Relaxed structures from a DFT study of Zn on Hf's site near the interface of amorphous HfO2 on amorphous InGaZnO4

They can include metastable forms and reference structures, such as a clean host or a free molecule. Learned potentials proposed many of the starting structures, and made any amorphous part.

A periodic cell (Ga40Hf79In40O320Zn41, charge -2), relaxed in HSE06:
520
Lattice="11 11 0 -11 11 0 0 0 26.3517" pbc="T T T"
O -3.076 12.054 0.041
O -4.954 8.396 0.125
O 6.048 8.437 0.102
In -9.214 9.412 0.14
O 7.901 12.092 0.052
In 1.71 9.337 0.217
O 4.358 5.722 0.408
O 5.193 11.097 0.48
O 4.386 16.695 0.464
Ga 0.822 4.339 0.725
O -7.574 8.293 0.681
O 3.42 8.289 0.651
O -5.477 11.063 0.738
Ga 0.893 15.336 0.714
In -1.399 2.098 0.902
O -0.625 5.623 0.894
Zn -5.804 12.983 0.923
In -1.498 13.165 0.875
O -0.583 16.624 0.87
Zn 5.216 13.033 0.987
O 0.192 7.983 1.117
O 0.231 18.995 1.098
O 7.704 9.802 1.495
Zn 6.98 7.505 1.561
Zn -3.97 7.6 1.629
O -3.273 9.731 1.558
O -3.804 16.447 1.649
O -3.794 5.476 1.686
In 4.827 9.568 1.798
O -10.224 10.302 1.833
In -1.259 20.525 1.836
In -6.188 9.547 1.851
In -1.265 9.558 1.875
O 0.751 10.306 1.852
In 1.893 12.045 1.914
In -9.084 12.051 1.865
O 0.74 2.829 1.987
O 1.832 5.367 1.984
Zn -3.826 11.542 2.046
Zn 7.267 11.603 2.046
O 0.82 13.872 2.017
O 1.856 16.387 1.974
In 3.621 6.617 2.152
O -7.334 13.166 2.197
O 3.657 13.153 2.214
Ga -1.987 16.524 2.187
In 3.642 17.614 2.184
Ga -1.994 5.52 2.264
O -4.405 13.439 2.346
O -2.216 18.452 2.299
O -2.181 7.441 2.38
O 6.581 13.431 2.38
Ga 0.665 17.791 2.441
Ga 0.643 6.772 2.461
O -1.747 14.694 2.61
O -1.761 3.687 2.651
O -1.782 11.935 2.693
O 9.233 11.919 2.682
O -5.637 7.743 2.796
O 5.345 7.747 2.756
O 3.207 10.443 2.831
O -7.786 10.473 2.831
Zn -4.848 15.229 2.787
Zn 6.144 15.249 2.762
Zn 2.96 3.801 2.869
Zn 2.934 14.784 2.896
O 1.984 7.829 3.11
O 1.994 18.831 3.139
O 5.872 10.838 3.388
O 4.516 4.918 3.452
Ga -9.356 9.632 3.549
O -5.136 10.827 3.5
O 4.507 15.891 3.47
Ga 1.623 9.616 3.577
O -0.523 16.95 3.617
O -0.502 5.923 3.662
Zn 4.255 11.93 3.705
Zn -6.728 11.955 3.704
Zn -2.89 13.451 3.749
In 0.114 3.84 3.794
Zn 8.127 13.478 3.807
In 0.101 14.87 3.789
O -0.66 9.307 3.943
O -0.71 20.298 3.909
O -9.781 11.603 4.096
O 1.226 11.602 4.104
In -1.864 7.602 4.539
O -3.331 16.965 4.526
In -1.889 18.593 4.498
O 2.015 3.994 4.571
O -3.31 5.963 4.551
In -0.807 11.401 4.596
In 10.194 11.373 4.586
O 1.995 15.031 4.595
In -5.183 7.144 4.736
In 5.791 7.131 4.699
Ga 6.844 10.35 4.843
Ga -4.137 10.346 4.914
O 3.686 6.829 4.968
O -3.706 8.608 5.036
O 7.264 8.612 4.97
O 3.709 17.839 4.97
O -4.164 14.204 5.08
O 6.833 14.207 5.111
O -0.765 2.631 5.203
O -0.753 13.648 5.201
O -2.792 11.607 5.304
O 8.189 11.613 5.256
O -8.928 9.438 5.421
O 2.069 9.425 5.436
O -7.238 12.696 5.413
O 3.754 12.686 5.405
In 3.639 4.823 5.54
In 3.641 15.838 5.545
Ga -3.725 4.785 5.898
Ga -3.726 15.781 5.876
Ga -7.988 8.031 6.126
Ga 3.01 8.017 6.14
In -8.971 11.609 6.074
In 2.026 11.611 6.087
Zn -5.535 13.124 6.073
Zn 5.448 13.131 6.074
O -5.348 5.591 6.313
O 5.979 11.059 6.329
O -5.353 16.582 6.294
O -5.001 11.068 6.395
O -1.072 7.498 6.482
O -0.028 10.746 6.508
O -1.088 18.495 6.451
O -0.036 21.73 6.494
O 4.746 8.465 6.749
Zn 0.385 19.786 6.738
O -6.258 8.477 6.761
Zn 0.393 8.798 6.759
Ga -0.356 3.036 6.946
Ga -0.348 14.048 6.945
Ga -3.245 11.97 7.117
Ga 7.743 11.955 7.083
O 0.074 4.75 7.439
O -2.669 4.888 7.419
O 1.819 7.428 7.392
O 0.072 15.763 7.441
O -2.672 15.894 7.398
O 1.814 18.43 7.368
Ga -6.132 10.141 7.51
Ga 4.875 10.136 7.48
O 1.005 1.905 7.603
O 3.293 4.508 7.563
Ga -1.234 6.079 7.592
O 1.014 12.92 7.606
O 3.296 15.513 7.567
Ga -1.241 17.089 7.578
Zn 5.562 6.943 7.709
Zn -5.445 6.956 7.723
O -7.872 10.717 7.713
O 3.136 10.712 7.709
O -4.52 13.234 7.739
O 6.472 13.205 7.735
O -1.803 2.156 7.767
O -1.789 13.171 7.781
Zn 1.747 5.608 8.083
O -2.543 10.606 8.14
O 8.451 10.584 8.092
Zn 1.747 16.615 8.079
In -0.593 11.384 8.441
In 10.393 11.37 8.425
O -3.823 7.287 8.704
O 7.177 7.282 8.698
O 0.593 9.527 8.848
O 0.587 20.525 8.84
In -3.197 3.439 8.929
In -3.193 14.46 8.929
O -5.27 10.401 9.089
O 5.74 10.399 9.052
Zn 2.035 2.253 9.157
Ga 4.204 4.534 9.248
Zn 2.037 13.263 9.164
O 4.506 6.433 9.252
O -0.76 6.658 9.336
In -3.446 9.189 9.29
In 7.547 9.189 9.275
Ga -8.64 9.993 9.256
Ga 2.371 9.996 9.258
Ga 4.204 15.535 9.253
O 4.508 17.433 9.263
O -0.767 17.666 9.327
Zn -5.487 12.399 9.463
Zn 5.508 12.382 9.456
O -7.066 13.688 9.554
O 3.938 13.688 9.556
O -7.383 8.9 10.011
O 3.621 8.901 10.019
O -4.896 15.481 9.997
O 6.106 15.478 9.997
O 2.392 5.395 10.106
Ga -0.106 8.315 10.068
O 2.393 16.399 10.109
Ga -0.113 19.32 10.065
O -8.848 11.464 10.284
O 2.154 11.468 10.282
O -3.813 12.965 10.303
O 7.179 12.956 10.305
O -0.895 11.904 10.403
O 10.096 11.894 10.388
In 6.315 6.595 10.548
Ga 3.149 7.13 10.538
Ga 3.149 18.134 10.544
O -1.999 3.955 10.616
In -4.683 6.593 10.551
O -1.726 9.001 10.61
O -1.992 14.962 10.611
O -1.736 20.008 10.602
Ga -1.392 5.683 10.787
Ga -1.387 16.689 10.783
O 1.354 2.755 10.937
O 1.358 13.757 10.945
O 1.382 7.888 11.075
O -4.526 8.765 11.099
O 6.472 8.766 11.09
Ga 4.908 9.835 11.108
Ga -6.088 9.851 11.089
O 1.377 18.892 11.071
O -5.969 11.681 11.312
O 5.025 11.664 11.3
In -2.655 11.685 11.379
In 8.344 11.681 11.382
Ga 1.691 4.409 11.626
O -2.839 6.427 11.616
Zn -10.354 11.609 11.555
Zn 0.655 11.61 11.564
In 3.38 12.849 11.572
In -7.624 12.85 11.572
Ga 1.695 15.412 11.631
O -2.837 17.43 11.612
Zn -4.224 14.358 11.704
Zn 6.782 14.362 11.701
O -0.011 5.214 11.901
O -6.466 6.732 11.871
O 4.531 6.729 11.863
O -0.009 16.214 11.901
O 3.468 3.92 12.164
O 3.474 14.919 12.16
In -1.137 3.251 12.484
In -2.424 8.445 12.544
In -1.133 14.25 12.478
In -2.424 19.447 12.54
O 0.292 9.951 12.571
O 0.276 20.948 12.563
O -6.767 9.428 12.773
O 4.239 9.422 12.795
Ga 4.449 5.228 12.889
O -3.06 13.177 12.902
O 7.938 13.175 12.902
Ga 4.452 16.226 12.891
Ga 1.043 8.322 12.959
O -2.91 10.509 13.009
O 8.074 10.506 13.01
Ga 1.039 19.323 12.956
O -4.83 15.532 13.143
O 6.173 15.531 13.146
O -0.229 1.564 13.178
O -0.225 12.568 13.187
O -8.374 12.024 13.313
O 2.633 12.025 13.317
O -0.621 7.486 13.354
O 1.998 17.699 13.447
O -0.623 18.485 13.353
O 1.999 6.7 13.454
Zn -5.48 8.278 13.489
Zn 5.529 8.283 13.519
O 1.14 3.914 13.586
O 1.148 14.917 13.59
Zn -3.26 5.801 13.721
Zn -3.255 16.796 13.713
O -3.78 7.639 13.832
O 7.227 7.635 13.832
O -1.622 4.62 13.988
Zn -0.719 10.729 13.956
Zn 10.285 10.728 13.959
O -1.615 15.616 13.988
Hf 0.219 5.731 14.13
Zn -7.733 10.327 14.139
Zn 3.261 10.33 14.149
Hf 0.219 16.731 14.132
Hf 1.423 2.122 14.465
Hf 1.425 13.125 14.469
Hf -3.577 11.978 14.633
Hf 7.421 11.975 14.633
O 4.253 5.53 14.714
O 1.842 8.86 14.739
O 4.25 16.524 14.715
O 1.839 19.861 14.729
O -5.346 13.269 15.075
O 5.652 13.263 15.074
Hf 2.978 7.149 15.272
O -6.296 8.221 15.314
O 4.706 8.217 15.338
Hf 2.979 18.15 15.264
O -2.031 10.9 15.385
O 8.969 10.902 15.383
Hf -5.341 15.245 15.408
Hf 5.657 15.24 15.405
O -10.337 11.327 15.509
O 0.665 11.323 15.513
O -3.667 5.196 15.668
O -4.912 10.834 15.708
O 6.09 10.833 15.72
O -2.566 13.364 15.725
O 8.429 13.365 15.722
O -3.66 16.192 15.658
O 1.636 5.672 15.823
O -8.132 13.633 15.831
O 2.872 13.629 15.84
O 1.637 16.675 15.823
O 0.085 2.805 15.921
O -0.807 6.018 15.908
O 0.093 13.796 15.931
O -0.804 17.017 15.912
O -7.658 10.75 16.041
O 3.344 10.75 16.052
Hf -1.821 4.277 16.196
Hf -1.819 15.278 16.199
Hf -6.486 12.272 16.521
Hf 4.518 12.271 16.529
Hf -0.998 1.17 16.579
Hf -0.998 12.165 16.581
Hf -9.697 9.739 16.713
Hf 1.301 9.74 16.719
Hf -5.163 9.038 16.774
Hf 5.835 9.044 16.794
O 7.507 8.049 16.936
O -3.481 8.062 16.924
O 2.391 7.863 17.136
O -0.201 8.265 17.127
O 2.396 18.864 17.125
O -0.2 19.261 17.133
O -5.622 15.285 17.336
O 5.368 15.269 17.331
Hf 0.585 6.415 17.447
Hf 1.755 3.36 17.472
Hf 1.756 14.356 17.48
Hf 0.595 17.415 17.453
O -0.131 4.344 17.65
O -0.126 15.341 17.65
O -0.521 10.607 17.81
O 10.469 10.605 17.802
O -5.901 7.398 17.887
O 5.09 7.414 17.92
O -2.699 4.622 17.956
O -5.167 12.463 18.027
O 5.838 12.468 18.038
O -2.698 15.627 17.957
Hf -1.965 8.758 18.139
Hf -1.966 19.756 18.139
Hf -4.262 6.105 18.164
O -7.542 13.293 18.241
Hf -4.259 17.11 18.173
O -1.678 1.976 18.3
O -8.755 10.273 18.334
O 2.25 10.269 18.346
O -1.67 12.978 18.304
O 3.46 13.282 18.253
O 2.086 5.16 18.545
O -5.9 9.906 18.511
O 5.09 9.925 18.522
O -3.044 10.404 18.549
O 2.092 16.149 18.547
O 1.016 1.977 18.619
O 7.943 10.398 18.553
O 1.025 12.982 18.647
Hf -7.46 8.491 19.023
Hf 3.531 8.508 19.026
O -2.891 7.192 19.204
Hf -5.799 14.205 19.161
Hf 5.203 14.209 19.16
O -2.878 18.187 19.208
Hf -1.182 3.77 19.305
O -0.429 6.15 19.314
Hf -1.174 14.771 19.31
O -0.425 17.125 19.322
Hf -1.343 11.404 19.648
Hf 9.67 11.404 19.644
O -5.155 5.266 19.691
O 1.649 7.784 19.689
Hf -4.709 11.25 19.749
Hf -8.455 11.844 19.677
Hf 2.548 11.843 19.683
O -5.162 16.283 19.701
O 1.639 18.767 19.656
Hf 6.305 11.253 19.753
O -1.027 8.988 19.963
O -1.028 20.002 19.953
O -4.176 13.489 20.162
O 6.827 13.493 20.165
O -6.464 12.265 20.334
Hf 1.365 5.782 20.372
O 4.543 12.276 20.362
Hf 1.373 16.776 20.378
O -2.371 4.766 20.542
O -2.373 15.756 20.541
O -6.774 7.533 20.61
O -8.028 9.916 20.595
O 2.988 9.93 20.611
O -10.479 11.176 20.597
O 0.514 11.174 20.607
O -1.293 2.191 20.748
O 0.401 4.051 20.706
O 4.246 7.599 20.66
O 0.416 15.035 20.716
O -1.304 13.189 20.759
O -6.835 14.825 20.788
O 4.156 14.83 20.792
Hf -1.761 6.677 20.922
O -2.911 11.165 20.911
O 8.102 11.172 20.915
Hf -1.748 17.66 20.927
Hf 0.773 9.134 21.049
Hf 0.791 20.127 21.018
O -8.75 13.035 21.336
O -5.039 9.939 21.441
O 5.987 9.92 21.432
O 2.257 12.996 21.378
Hf 4.667 5.708 21.6
Hf 4.651 16.733 21.603
Hf -3.502 3.547 21.737
O 0.143 7.034 21.741
Hf -3.502 14.537 21.745
O 0.159 18.03 21.733
Hf 0.379 2.249 21.872
O -3.097 7.838 21.858
Hf 0.37 13.233 21.878
O -3.075 18.833 21.86
O 2.523 5.936 21.981
O 2.528 16.918 21.996
O -4.5 5.214 22.273
Hf 4.181 9.221 22.252
Hf -6.869 9.321 22.323
Hf 4.103 13.337 22.324
O -4.473 16.232 22.272
Hf -3.149 9.787 22.395
Hf 7.907 9.782 22.389
Hf -6.906 13.307 22.354
O 2.071 8.688 22.596
O -0.945 9.561 22.571
O 2.055 19.688 22.57
O -0.928 20.566 22.553
O 4.05 11.218 22.833
O -7.048 11.272 22.795
O -2.069 5.656 22.864
O -4.869 13.427 22.864
O 6.136 13.427 22.869
O -2.035 16.648 22.857
O -5.91 7.379 23.05
O 5.081 7.398 23.087
O -2.325 2.898 23.243
O 4.195 4.355 23.185
O 4.133 15.279 23.221
O -2.339 13.922 23.267
O 0.586 0.842 23.443
Hf 1.516 6.97 23.448
O 0.569 11.82 23.449
O 0.373 3.416 23.511
Hf -3.794 6.753 23.542
O 0.373 14.387 23.526
Hf 1.548 17.97 23.457
Hf -3.738 17.733 23.56
O -2.546 11.125 23.984
O 8.509 11.099 24.017
O -3.819 8.785 24.103
O 7.252 8.768 24.106
O -7.828 13.321 24.236
Hf -1.32 4.414 24.32
O 3.205 13.071 24.26
Hf -0.669 10.43 24.378
Hf 10.398 10.428 24.358
Hf -1.332 15.417 24.357
O -7.092 9.209 24.473
O 3.958 9.272 24.499
O 0.066 6.038 24.586
O 6.12 11.318 24.581
Hf -3.776 12.981 24.597
Hf 7.258 13.044 24.598
O 0.109 17.021 24.575
O 2.939 6.346 24.686
O -4.966 11.353 24.675
O 2.959 17.343 24.715
Zn -6.945 11.233 24.791
O -5.146 5.852 24.866
O 0.606 8.639 24.884
Hf 4.123 11.243 24.861
O -5.082 16.887 24.888
O 0.629 19.641 24.869
Hf 1.242 2.07 24.994
Hf 1.189 13.057 24.995
Hf 3.936 4.325 25.126
Hf 4.02 15.394 25.194
O -2.475 17.352 25.242
O -2.548 6.396 25.268
Hf 4.58 7.416 25.301
Hf -6.434 7.492 25.294
O -2.812 3.668 25.554
O -2.765 14.599 25.63
O 5.527 14.019 25.691
O -5.452 14.126 25.737
Hf 7.296 10.038 25.768
Hf -3.82 10.066 25.805
Hf -0.811 18.283 25.842
O -0.17 0.767 25.93
O -0.297 3.322 25.924
Hf -0.863 7.302 25.851
O -1.72 9.245 25.855
O -0.201 11.798 25.921
O -0.258 14.339 25.946
O -1.686 20.238 25.865
O 2.208 3.718 26.036
O 2.268 14.687 25.993
O 2.388 11.38 26.131
O -8.56 11.452 26.11
Zn -4.043 5.01 26.199
Zn -4.187 15.799 26.22
